Crystal & Space group & Theory & Powder SHG coefficient [pm/V] & d$_{max}$ for E(2ω) ∥ E(ω) [pm/V] & Miller's delta [pm/V] \\
\hline
Ba$_{2}$GeTe$_{2}$F$_{2}$ & P$\bar{4}$m2, No. 115 & r2SCAN & 0.63 & 0.86 & 0.004 \\
SrCaAl$_{4}$O$_{8}$ & Imm2, No. 44 & r2SCAN & 0.42 & 0.50 & 0.065 \\
sodalite-type tetracalcium trialuminate & - & r2SCAN & 0.18 & 0.25 & 0.043 \\